## La6SeSO6 (R3)
HSE06 hybrid DFT results
energy of mixing from La3SO3 and La3SeO3 in the R-3 structure: 2.662 meV/atom